Computed values

(11-20) CoNi2Pd surface (P-6m2), slab thickness = 7.7 Å by BEEF-vdW -> magnetic moment 0.87 μB per atom